DFT results

Calculations on N_O near the a-Al₂O₃/bixbyite In₂O₃(001) interface (7.2 Å deep in bixbyite-phase In₂O₃, relative to interface 1) with r2SCAN meta-GGA (remark: one site in one model; shallow levels aren't counted; includes a wider rearrangement of the stack) yield a stable charge with the Fermi level at the VBM of bixbyite In2O3 of 3 e and a stable charge with the Fermi level at the CBM of bixbyite In2O3 of -1 e.